Calculated properties

r2SCAN+U predicts that CoSi2O5 (Cccm) has a ΔEf of -2.59 eV atom⁻¹.